DFT results

| Compound | Space group | Method | Mean atomic volume [Å³/atom] |
|---|---|---|---|
| strontium-intercalated graphite (SrC6) | - | r²SCAN+rVV10 | 11.3 |
| Mg4B6O13 | I-43m | DFT-r2SCAN | 9.1 |